{"compound": "amorphous Ga-Zn oxide (Ga:Zn = 1:1)", "system": "Zn atom (neighbours O at 1.94, 1.94, 1.96 and 2.06 Å; nearest metal Ga at 2.91 Å; 4.58 Å from the defect) at an O vacancy holding one H (charge 0; as H on metal; the missing O was bonded to 1 Ga and 3 Zn; nearest metals Zn at 1.9 Å, Zn at 2.1 Å, Ga at 2.1 Å, Zn at 3.0 Å and Ga at 3.3 Å)", "method": "r2SCAN", "remark": "a learned potential made the glass; the structure isn't a minimum in HSE06; it may ionize in a larger cell; this form is never the stable one in HSE06", "integrated s spin density within the atom's PAW sphere [electrons]": 0.008, "spin-up minus spin-down p occupancy of the atom's PAW sphere [electrons]": 0.002, "nd↑ − nd↓ in the atom's PAW sphere [electrons]": 0.001}
{"compound": "Al(N(CH3)2)3 adsorbed on Al/Sc-terminated Al3Sc(111) precovered with 10.3 Sc per nm²", "system": "2.03 nm² cell", "method": "rev-vdW-DF2", "remark": "this method missed its lab check on clean surfaces; the surface itself rearranges", "energy of adsorption (negative = exothermic) [eV]": -3.81, "adsorption energy difference from the bare surface (positive if weaker) [eV]": -1.77}
{"compound": "SiMe3Cl adsorbed on hydroxylated monoclinic ZrO2(-111), with 2.3 terminal OH, 2.3 bridging OH and 2.3 H2O per nm²", "system": "intact molecule, surface coverage 0.75 nm^-2", "method": "r²SCAN+rVV10", "remark": "at best metastable, as a reacted form is lower in r2SCAN+rVV10", "net Bader charge of the adsorbate [e]": 0.03, "vacuum level shift ΔE_vac due to adsorption [eV]": -0.60}
{"compound": "vapor-phase SiCl2 insertion into a bond of B(CH3)3 producing CH3B(CH3)SiCl2CH3", "method": "ωB97X-D3(BJ)", "B···C distance for the cleaved bond in the product [Å]": 3.33, "Mayer bond order (MBO) of the cleaved B–C bond in the product": 0.00, "r_B–Si (new bond, product geometry) [Å]": 2.02, "Mayer's bond order for the new boron-silicon bond in the reaction product": 0.90, "r_Si–C (new bond, product geometry) [Å]": 1.85, "Mayer's bond order for the new silicon-carbon bond in the reaction product": 1.17}
{"compound": "Mg3Pt", "space_group": "P63cm", "system": "r2SCAN structure", "method": "r²SCAN + Boltzmann transport with a constant mean free path", "remark": "not checked against measurements", "Δρ⊥/ρ0 (orbital, averaged over three axes, Bλ = 100 T·nm) [%]": 10, "Δρ⊥/ρ0 (orbital, averaged over three axes, Bλ = 1000 T·nm) [%]": 150, "longitudinal orbital MR (three-axis average, field × mean free path = 100 T nm) [%]": 4.3, "longitudinal orbital MR (three-axis average, field × mean free path = 1000 T nm) [%]": 44}
{"compound": "an In vacancy with added 2 H near the interface of amorphous HfO2 on amorphous In2O3", "system": "3.0 Å into the amorphous In2O3 from interface 1", "method": "HISS", "remark": "one site in one model; shallow levels aren't counted; includes a wider rearrangement of the stack", "equilibrium trap charge state with EF at Ev of a-In2O3 [e]": 5, "equilibrium defect charge in the n-type limit, EF = EC of amorphous In2O3 [e]": -1}
{"compound": "amorphous In-Ga-Zn-O (In:Ga:Zn = 3:1:2)", "system": "Ga atom (with a share of the trapped electrons; neighbours O at 1.87, 1.88 and 1.98 Å; nearest metal In at 2.64 Å; 1.83 Å from the defect) at an O vacancy (charge 0; the missing O was bonded to 2 In, 1 Ga and 1 Zn; nearest metals In at 1.7 Å, Ga at 1.8 Å, In at 2.7 Å, Zn at 2.7 Å and Ga at 3.6 Å)", "method": "r2SCAN", "remark": "not checked against measurements; a learned potential made the glass; with the core hole its sign may differ", "initial-state contribution to the Ga 1s binding energy shift from the average over Ga atoms in the defect-free film [eV]": -0.01, "defect-induced initial-state shift in the Ga 1s binding energy of the same atom [eV]": 0.00}
{"compound": "a free-standing (010) film of 7 cation layers cut from β (C2/m) Ga2O3", "system": "indexed on a 12.2 × 3.0 × 5.8 Å cell, bare", "method": "LDA on r²SCAN+rVV10 geometries", "remark": "not checked against measurements", "absolute vacuum-level difference between the two surfaces [eV]": 0.00}
{"compound": "elementary step CHNC(CH3)NCH* → CHNC(CH3)NC* + H* at the Al/Ru-terminated (110) surface of RuAl", "method": "rev-vdW-DF2", "remark": "this method missed its lab check", "activation energy (Ea) relative to the adsorbed reactant state [eV]": 0.33}
{"compound": "gas-phase dissociative ionization e⁻ + ScH(tBu)2 → ScH(tBu) + tBu⁺ + 2 e⁻", "method": "r²SCAN-D4//ωB97X-D3(BJ)", "remark": "not checked against measurements", "Eth (thermochemical, 0 K) [eV]": 9.21}
{"compound": "4H-silicon carbide", "system": "Si-on-C antisite defect neighboring vanadium substituting for Si, 4H polytype, charge -1, spin 1, on the quasi-cubic site of C and the quasi-cubic site of Si, about C3v symmetry, nucleus: Si with 3 C at 1.88 to 1.89 Å and 1 Si at 2.17 Å, 3.78 Å from the atom with the most spin, mean of 3 alike", "method": "r²SCAN on HSE06 geometries", "remark": "the isotropic part lacks core polarization", "isotropic ²⁹Si hyperfine parameter A_iso [MHz]": -14.1, "²⁹Si dipolar hyperfine coupling T (A∥ = a_iso + 2T) [MHz]": -0.93}
{"compound": "aqueous conversion of [Ru(NH3)2(H2O)4]⁴⁺ (octahedral, triplet) to [Ru(NH3)2(H2O)5]⁴⁺ (capped trigonal prismatic, singlet)", "system": "H₂O(l) used to balance the equation", "method": "PBE0-D3(BJ)/SMD//B3LYP-D4 with no outer waters", "remark": "not checked against measurements", "standard Gibbs energy change at 25 °C [kJ/mol]": 55.4}
{"compound": "β-Si3N4(0001) functionalized with NH2 at 6.0/nm² and NH at 6.0/nm²", "system": "band of the bend of NH bonded to two Si (mixed with the antisymmetric Si-N stretch of NH bonded to two Si; the higher in wavenumber of 2 such; one mode per cell) at the reacting site before the step N-HfCl(NH2)2* + NH3 → N-Hf(NH2)3* + HCl (earlier: HfCl4 binds at N-H and loses Cl as HCl, then NH3 replaces the grafted group's Cl with NH2, releasing HCl (twice)), in-plane cell area of 1.5 nm²", "method": "PBEsol", "remark": "not checked against measurements; rough, from few k-points", "absolute IR intensity A per cell (E ∥ surface, both directions summed) [km/mol]": 230}
{"compound": "interstitial O at the Σ9 (114)[1-10] symmetric tilt grain boundary in bcc W", "system": "one O atom per 0.21 nm² of boundary, pulled along its normal at 0 K with the lateral lattice held, 34-site bicrystal 4.5 Å across at its narrowest with boundaries 13 Å apart, strain counted from the clean bicrystal's length, tension positive", "method": "r2SCAN", "remark": "not fully relaxed", "normal stress σ at a strain of 18% [GPa]": 16.3, "normal stress σ at a strain of 21% [GPa]": 17.1}
{"compound": "amorphous In-Ga-Zn-O (In:Ga:Zn = 1:3:2)", "system": "O atom (bonded to 3 Ga; 3.88 Å from the defect) at interstitial H (charge -1; as H on metal; nearest metals Zn at 1.8 Å, In at 2.0 Å, Zn at 2.6 Å, Ga at 2.8 Å and Ga at 2.9 Å)", "method": "HSE06 on r²SCAN geometries", "remark": "such values missed their lab check; a learned potential made the glass; usually not the lowest form at this charge", "¹⁷O quadrupole coupling C_Q (eQV_zz/h) [MHz]": 5.14}
{"compound": "2H-aluminum nitride", "system": "nearest-neighbor Hf_Al–Hf_Al pair, most stable configuration of each charge state", "method": "HSE06", "remark": "the spin is unsure; not checked against measurements", "relaxation volume in charge state 0 [Å^3]": 17.8, "dE_f/dε for biaxial strain in the (001) plane, tension positive, q = 0 [meV/%]": -469, "strain sensitivity of the defect formation energy under [100] uniaxial tensile stress, signed minimum over orientations (q = 0) [meV/%]": -191, "highest slope of formation energy vs. tensile strain among defect orientations, uniaxial stress along [100], charge 0 [meV/%]": -117}
{"compound": "rutile tin dioxide", "system": "Y_Sn, total spin moment of 2 μB in the +1 charge state and 1 μB in the 0 charge state", "method": "HISS", "remark": "such values missed their lab check", "free-to-bound emission linewidth at 0 K (electron capture in charge state +1) [eV]": 0.54}
{"compound": "gallium nitride", "space_group": "P6_3mc, hexagonal", "system": "manganese on the gallium site at the undissociated basal-plane screw dislocation, Burgers vector 1/3⟨11-20⟩, line along ⟨11-20⟩, core structure: shuffle set, in the middle of a six-membered ring, one defect per 12.7 Å of line", "method": "r2SCAN", "remark": "this method missed its lab check in Si", "binding energy to the dislocation in charge state 0 (positive = attractive) [eV]": 1.27, "binding energy to the dislocation in charge state +1 (positive = attractive) [eV]": 1.04, "binding energy to the dislocation in charge state -1 (positive = attractive) [eV]": 0.85}
{"compound": "amorphous In-Ga-O with In:Ga = 3:1", "system": "In atom (bonded to 7 O at 2.14 to 2.40 Å), undefected host, quenched structure no. 5", "method": "HSE06 on r²SCAN geometries", "remark": "such values missed their lab check, which had only other elements; a learned potential made the glass", "¹¹⁵In nuclear quadrupole coupling constant (C_Q) [MHz]": -200}
{"compound": "a-SiO2 with OH (reconstructed) + 1.4 HCl nm⁻²", "system": "recoil ejection of H2O from the surface, kick to the intact H2O along the outward normal, no covalent anchoring, O sitting 2.30 Å lower than the highest atom, cell area 1.45 nm², 0 K", "method": "r²SCAN molecular dynamics", "remark": "not checked against measurements; may be off, as the trajectory didn't conserve energy well; a learned potential made the glass; the threshold for a recoil of one of its atoms alone could be quite different", "recoil ejection threshold [eV]": 1.07, "threshold recoil energy / frozen-atom removal energy": 1.08}
{"compound": "palladium monosilicide", "space_group": "Pnma, orthorhombic", "system": "free-standing [001] nanowire (d = 0.93 nm), 28 atoms per unit cell, composition Pd14Si14, T = 300 K, transport along the wire axis, projected onto atomic spheres", "method": "r2SCAN", "remark": "partly reconstructed from the ideal cut", "fraction of the ballistic conductance carried by undercoordinated atoms [%]": 81.0}
{"compound": "protonolysis reaction Zr(NH2)Cl3(g) + NH3(g) → Zr(NH2)2Cl2(g) + HCl(g)", "method": "PBE0-D3(BJ)//ωB97X-D3(BJ)", "remark": "the same calculation in ωB97M-V missed its lab check on activation energies; the saddle lies below the separated products; a lower saddle may exist", "ΔH‡(298 K) relative to separated reactants on the singlet surface [kJ/mol]": 76.8}
{"compound": "NH3-assisted hydrolysis of the Si-H bond in SiH(GeH3)2-H, a SiGe cluster model, in water", "system": "associative pathway, 3 additional explicit waters, etchant concentration 1 mol/L", "method": "PBE0-D3(BJ)/SMD//B3LYP-D4", "remark": "this method missed its lab check; in ωB97M-V/SMD it lies below a neighboring minimum, so is no barrier from that side", "ΔG(TS3, H transfer) vs. separated reactants at 25 °C [kJ/mol]": 85.4}
{"compound": "Al7BN8", "space_group": "Cm, monoclinic", "system": "Gd_B, ordered structure, atoms exchanged with the bulk elements", "method": "HSE06", "remark": "the guest's 4f shell is frozen; not checked against measurements", "defect formation enthalpy with the Fermi energy at midgap [eV]": -1.78, "defect charge state q (EF at midgap) [e]": 0.00, "ΔEf(q = 0) with the Fermi energy at the VBM [eV]": -1.78}
{"compound": "otherwise H-covered Si(001)-2×1, with its top layer of Ge", "system": "band of the antisymmetric Si-H stretch of SiH2 bonded to two Ge (one mode per cell) at the reacting site before the step SiH2* → Si* + H2(g) (bridging the two atoms of one dimer (Ge and Ge)), 2.4 nm² cell", "method": "PBEsol", "harm. freq. [1/cm]": 2152}
{"compound": "adsorbate-free Ir(111)", "system": "C atom (bonded to 3 H and C; one of 4 alike) of intact adsorbed SiH2(NEt2)2, surface coverage 0.63 nm⁻²", "method": "r²SCAN ΔSCF on r²SCAN+rVV10 geometries", "remark": "not checked against measurements; at best metastable, as a reacted form is lower", "core-level C 1s binding-energy shift (relative to C bonded to 3 H and C in gaseous SiH2(NEt2)2, after adding the adsorbate-free surface's work function) [eV]": -0.51, "initial-state part of the C 1s shift (relative to C bonded to 3 H and C in gaseous SiH2(NEt2)2, after adding the adsorbate-free surface's work function) [eV]": 1.36, "final-state (screening) part of the C 1s shift (relative to C bonded to 3 H and C in gaseous SiH2(NEt2)2, after adding the adsorbate-free surface's work function) [eV]": -1.87}
{"compound": "amorphous In-Ga-O with In:Ga = 1:5", "system": "O atom (of a hydroxyl; neighbours Ga at 1.96 Å (which has 5 O), In at 2.13 Å (6 O); H at 0.989 Å; 0.99 Å from the defect) at interstitial H (charge +1; as a hydroxyl; nearest metals Ga at 2.5 Å, Ga at 2.6 Å, In at 2.7 Å, Ga at 3.2 Å and Ga at 3.4 Å), broadened by 1 eV, energy scale aligned to the experimental peak of ZnO", "method": "r²SCAN with half a core hole", "remark": "such values missed their lab check; a learned potential made the glass; includes a lasting rearrangement of the glass", "oxygen K-edge XAS onset (0.25 Mb cross-section threshold) [eV]": 533.32, "O K-edge absorption centroid position in the 528–548 eV window [eV]": 540.63, "1st peak energy in O K-XANES (of 2 peaks) [eV]": 537.2, "O K-edge photoabsorption peak location (no. 2 of 2) [eV]": 540.9}
{"compound": "amorphous In-Ga-Zn-O (In:Ga:Zn = 5:1:6)", "system": "Zn atom (bonded to 5 O; 2.88 Å from the defect) at an O vacancy (charge +2; the missing O was bonded to 4 Zn; nearest metals Zn at 2.5 Å, Zn at 2.6 Å, Zn at 2.6 Å, Zn at 2.9 Å and Zn at 3.0 Å)", "method": "HSE06 on r²SCAN geometries", "remark": "such values missed their lab check; a learned potential made the glass", "⁶⁷Zn quadrupolar coupling constant C_Q [MHz]": 24.1}
{"compound": "H transfer from adsorbed SiHCl2 to the Ni/Si-terminated NiSi(010) surface (unit cell with b < a < c) to give SiCl2* and H*", "method": "RPBE//rev-vdW-DF2", "activation energy (Ea) relative to the adsorbed reactant state [eV]": 0.26}
{"compound": "monoclinic HfO2", "space_group": "P21/c", "system": "F on O's site next to Nb on Hf's site, charge -1, spin 1/2, on the O site with 3 Hf at a mean 2.08 Å, about C1 symmetry, nucleus: F with 2 Hf at 2.09 to 2.22 Å and 1 Nb at 2.24 Å, part of the defect, 2.24 Å from the atom with the most spin", "method": "r²SCAN on HSE06 geometries", "remark": "this charge is never the stable one; in a test radical the isotropic part was over 25% off the all-electron value", "a_iso(¹⁹F) [MHz]": -14.4, "axial component b of the fluorine-19 hyperfine interaction (A∥ = a_iso + 2b) [MHz]": -10.3}
{"compound": "Si–Si bond scission by aqueous OH⁻ in Si(OH)3-Si(GeH3)3 (SiGe cluster model)", "system": "associative pathway, 3 additional explicit waters, etchant concentration 1 mol/L", "method": "ωB97M-V/SMD//B3LYP-D4", "remark": "this method missed its lab check; in ωB97M-V/SMD it lies below a neighboring minimum, so is no barrier from that side", "ΔG‡ of TS2 (Si–Si scission, 25 °C) measured from the separated reactants [kJ/mol]": 3.8}
{"compound": "Ni(cyclo[C(CHCH3)CHCHCHCH])(EtCp) adsorbed on Al-terminated NiAl(100)", "method": "rev-vdW-DF2", "remark": "a bond is so stretched that an adsorbate may be little more than its pieces", "shortest interfacial Ni–Al bond, adsorbate Ni to surface Al [Å]": 2.31, "shortest Ni_ads–Ni_surf distance [Å]": 2.63, "shortest interfacial C–Al bond, adsorbate C to surface Al [Å]": 2.05, "maximum C-C bond length within the adsorbate [Å]": 1.57, "longest Ni–C bond in the adsorbed species [Å]": 2.25}